Task: estimate the rev-vdW-DF2 result for a 5-atom aluminum cluster supported on monolayer HfS2 in the 1T phase (lowest-energy isomer identified, without surface reaction) (remark: the same calculation in r2SCAN+rVV10 missed its lab check).
Answer: energy gain per atom on clustering of isolated adatoms (positive if clustering is favourable) -0.13 eV, E_detach (one atom to an isolated adatom) -0.36 eV, formation energy per atom with respect to bulk metal 0.94 eV and binding energy per atom relative to free atoms (positive = bound) 2.40 eV

Q: What does PBEsol give for a 3-atom Mg cluster on clean beta-phase Si3N4(0001) (lowest-energy isomer identified, without surface reaction) (remark: the same calculation in r2SCAN+rVV10 missed its lab check; the intact adatom is only metastable; the surface is metastable, as it has a lower form)?
A: The energy gain per atom on clustering of isolated adatoms (positive if clustering is favourable) is 0.00 eV and the E_detach (one atom to an isolated adatom) is -0.04 eV.

Q: What does rev-vdW-DF2 give for SiO2(101)-supported Fe_2 (α-cristobalite phase, 2.4 –OSiMe3 and 2.4 –OH per nm² of surface) (lowest-energy isomer identified, without surface reaction) (remark: the same calculation in r2SCAN+rVV10 missed its lab check; may include a change of the surface itself; an atom lies within the surface; rests on an intact structure that is metastable against reacting with the surface; the flat form isn't level)?
A: The energy gain per atom on clustering of isolated adatoms (positive if clustering is favourable) is 1.14 eV, the E_detach (one atom to an isolated adatom) is 2.28 eV, the formation energy per atom with respect to bulk metal is 3.33 eV and the binding energy per atom relative to free atoms (positive = bound) is 1.71 eV.

Task: estimate the rev-vdW-DF2 result for a 3-atom Mn cluster on the bare GaN(10-10) surface (lowest-energy isomer identified, without surface reaction) (remark: the same calculation in r2SCAN+rVV10 missed its lab check; the intact adatom is only metastable).
Answer: energy gain per atom on clustering of isolated adatoms (positive if clustering is favourable) 0.18 eV and E_detach (one atom to an isolated adatom) 0.15 eV

Q: What does PBEsol give for Pt_2/m-HfO2(-111) with 2.3 terminal OH/nm² and 2.3 bridging OH/nm² (lowest-energy isomer identified, without surface reaction) (remark: the same calculation in r2SCAN+rVV10 missed its lab check; rests on an intact structure that is metastable against reacting with the surface)?
A: The energy gain per atom on clustering of isolated adatoms (positive if clustering is favourable) is -0.47 eV, the E_detach (one atom to an isolated adatom) is -0.95 eV and the formation energy per atom with respect to bulk metal is 2.73 eV.

Task: estimate the r2SCAN+rVV10 result for Sn_6 on Mo(110)-(2×1)-O (0.5 ML, threefold hollow sites) (lowest-energy isomer identified, without surface reaction) (remark: this method missed its lab check; a larger cell may hold a lower, longer shape; rests on an intact structure that is metastable against reacting with the surface).
Answer: energy gain per atom on clustering of isolated adatoms (positive if clustering is favourable) -0.01 eV, E_detach (one atom to an isolated adatom) 0.06 eV, binding energy per atom relative to free atoms (positive = bound) 3.58 eV, E_frag (4 + 2 atoms, fragments adsorbed) 0.32 eV and E_frag (3 + 3 atoms, fragments adsorbed) 0.14 eV

Task: estimate the RPBE result for a 5-atom Pd cluster on Ti(0001) (lowest form found, unreacted with the surface) (remark: the same calculation in r2SCAN+rVV10 missed its lab check; a larger cell may hold a lower, longer shape; the slab's magnetism may be an artefact).
Answer: energy gain per atom on clustering of isolated adatoms (positive if clustering is favourable) 0.05 eV, E_detach (one atom to an isolated adatom) 0.10 eV, binding energy per atom relative to free atoms (positive = bound) 4.29 eV and E_frag (3 + 2 atoms, fragments adsorbed) 0.03 eV

Task: estimate the rev-vdW-DF2 result for a 4-atom Mg cluster on the hydroxylated α-Al2O3(0001) surface (bridging OH density 15.3 nm⁻²) (lowest-energy isomer identified, without surface reaction) (remark: the same calculation in r2SCAN+rVV10 missed its lab check; may include a change of the surface itself).
Answer: energy gain per atom on clustering of isolated adatoms (positive if clustering is favourable) 0.24 eV, E_detach (one atom to an isolated adatom) 0.46 eV, formation energy per atom with respect to bulk metal 0.72 eV, binding energy per atom relative to free atoms (positive = bound) 0.65 eV and E_frag (2 + 2 atoms, fragments adsorbed) 1.16 eV

Q: What does rev-vdW-DF2 give for a 3-atom Nb cluster on monolayer WSe2 (lowest form found, unreacted with the surface) (remark: the same calculation in r2SCAN+rVV10 missed its lab check; the intact adatom is only metastable; a cluster changed between flat and heaped in this method)?
A: The energy gain per atom on clustering of isolated adatoms (positive if clustering is favourable) is 2.11 eV and the E_detach (one atom to an isolated adatom) is 3.59 eV.

Q: What does PBEsol give for a 6-atom Sn cluster on the bare GaAs(110) surface (lowest-energy isomer identified, without surface reaction) (remark: the same calculation in r2SCAN+rVV10 missed its lab check; the flat form isn't level)?
A: The energy gain per atom on clustering of isolated adatoms (positive if clustering is favourable) is 0.45 eV, the E_detach (one atom to an isolated adatom) is 0.68 eV, the E_frag (4 + 2 atoms, fragments adsorbed) is 1.06 eV and the E_frag (3 + 3 atoms, fragments adsorbed) is 1.29 eV.

Q: What does RPBE give for Sb4 cluster on Rh(111) (lowest-energy isomer identified, without surface reaction) (remark: the same calculation in r2SCAN+rVV10 missed its lab check)?
A: The energy gain per atom on clustering of isolated adatoms (positive if clustering is favourable) is -0.06 eV, the E_detach (one atom to an isolated adatom) is -0.16 eV, the binding energy per atom relative to free atoms (positive = bound) is 3.92 eV and the E_frag (2 + 2 atoms, fragments adsorbed) is -0.21 eV.

Task: estimate the RPBE result for a 3-atom Zn cluster on the bare ZrN(100) surface (lowest-energy isomer identified, without surface reaction) (remark: the same calculation in r2SCAN+rVV10 missed its lab check).
Answer: energy gain per atom on clustering of isolated adatoms (positive if clustering is favourable) 0.17 eV, formation energy per atom with respect to bulk metal 0.44 eV and binding energy per atom relative to free atoms (positive = bound) 0.30 eV

Q: What does rev-vdW-DF2 give for a 4-atom Nb cluster on monolayer MoTe2 (lowest form found, unreacted with the surface) (remark: the same calculation in r2SCAN+rVV10 missed its lab check; rests on an intact structure that is metastable against reacting with the surface)?
A: The energy gain per atom on clustering of isolated adatoms (positive if clustering is favourable) is 2.19 eV and the E_frag (2 + 2 atoms, fragments adsorbed) is 4.07 eV.

Q: What does r2SCAN+rVV10 give for a 4-atom In cluster adsorbed on Si(111) whose top Si atoms each carry one CH3 (lowest-energy isomer identified, without surface reaction) (remark: this method missed its lab check)?
A: The energy gain per atom on clustering of isolated adatoms (positive if clustering is favourable) is 1.16 eV, the E_detach (one atom to an isolated adatom) is 1.90 eV, the binding energy per atom relative to free atoms (positive = bound) is 1.43 eV and the E_frag (2 + 2 atoms, fragments adsorbed) is 1.98 eV.

Task: estimate the HSE06+D3(BJ)//r2SCAN+rVV10 result for a 6-atom Re cluster on a single sheet of h-BN (lowest-energy isomer identified, without surface reaction) (remark: the same calculation in r2SCAN+rVV10 missed its lab check).
Answer: energy gain per atom on clustering of isolated adatoms (positive if clustering is favourable) 3.35 eV, binding energy per atom relative to free atoms (positive = bound) 3.70 eV and E_frag (4 + 2 atoms, fragments adsorbed) 7.59 eV

Q: What does PBEsol give for Pd_5/TiO2(110) (rutile, clean surface) (lowest-energy isomer identified, without surface reaction) (remark: the same calculation in r2SCAN+rVV10 missed its lab check; depends on the slab's thickness)?
A: The energy gain per atom on clustering of isolated adatoms (positive if clustering is favourable) is 1.12 eV, the E_detach (one atom to an isolated adatom) is 1.80 eV, the formation energy per atom with respect to bulk metal is 1.47 eV, the binding energy per atom relative to free atoms (positive = bound) is 2.98 eV and the E_frag (3 + 2 atoms, fragments adsorbed) is 2.68 eV.